DFT results

Q: What does r²SCAN+rVV10 give for NaCl-type MgO supercell (16 f.u.) with 2 Nb and 6 Li substituting for Mg (lowest arrangement found, stress-free, space group Fmmm) (remark: not checked against measurements)?
A: The O character of the VBM is 0.96, the Nb contribution to the conduction band minimum is 0.71 and the O contribution to the conduction band minimum is 0.27.

Q: What does r²SCAN with semicore states give for a Ga atom (bonded to 5 O at 1.90 to 2.06 Å) in a-InGaZnO (In:Ga:Zn = 2:3:1) (quenched sample no. 6, free of defects) (remark: such values missed their lab check; a learned potential made the glass)?
A: The nuclear quadrupole coupling constant C_Q of ⁷¹Ga is 13.9 MHz.

Task: estimate the HSE06 result for S atom adsorbed on the surface of a freestanding 1T-ZrS2 monolayer (remark: one charge is never the lowest in HSE06 (negative U); a charge is only barely stable; such values missed their lab check).
Answer: (−1/−2) defect level above the top of the valence band 1.78 eV and (−1/−2) defect level below the bottom of the conduction band 0.27 eV

Task: estimate the rev-vdW-DF2 result for 2,4-pentanedione (enol form) adsorbed on the bare (110) surface of IrO2 (0.83 intact molecules per nm²) (remark: the same calculation in r2SCAN+rVV10 missed its lab check; the thin slab distorts; at best metastable, as a reacted form is lower in r2SCAN+rVV10).
Answer: adsorption energy (negative if bound) -3.12 eV

Q: What does optB88-vdW//rev-vdW-DF2 give for the reaction NH3* + F* → NH2* + HF* on Mo(321) precovered with 10.8 F per nm² (1.11 nm² cell) (remark: the same calculation in rev-vdW-DF2 missed its lab check on clean surfaces' barriers; a lower minimum lies just before the saddle)?
A: The Ea relative to separately adsorbed reactants is 0.99 eV.

Task: estimate the r²SCAN on r²SCAN+rVV10 geometries result for the reaction Si-O + NH3 → Si-NH2 + H-O of one molecule with one Si-O bond in amorphous Zn2SiO4 (mean over 3 typical bonds) (remark: barely checked against measurements; a learned potential made the glass; probably about 0.2 eV too low, to judge by coupled cluster on molecules; the search is unsure in glasses with a metal; at some sites the attacked bond doesn't fully break; at some sites a higher saddle may lie on the way).
Answer: relative TS energy ΔETS (w.r.t. the gas-phase reactant and guest-free glass) 2.29 eV

Q: What does harmonic transition-state theory on r²SCAN+rVV10//rev-vdW-DF2 give for the reaction Zr(MeCp)(CH3)* → Zr(CH3)* + (MeCp)* on Al-terminated D023-ZrAl3(110) (remark: the same calculation in rev-vdW-DF2 missed its lab check on barriers)?
A: The log10 k_fwd (s⁻¹) at 200 °C is -12.6, the log10 k_fwd (s⁻¹) at 300 °C is -7.8, the log10 k_fwd (s⁻¹) at 400 °C is -4.4 and the log10 of the reverse rate constant in s⁻¹ at 300 °C, per site at unit coverages is 3.0.

Task: estimate the rev-vdW-DF2 result for a bilayer of GaSe-type Ga2SSe (Se-Ga-Ga-S from the bottom) on GaSe-type Ga2SSe (S-Ga-Ga-Se from the bottom) in AbbA AccA stacking (sites lettered from the bottom, anions in capitals) (remark: not checked against measurements; sensitive to the choice of valence shells).
Answer: total energy relative to AbbA BaaB stacking 61.20 meV per unit cell and vertical separation between the closest atomic planes of neighboring layers 3.843 Å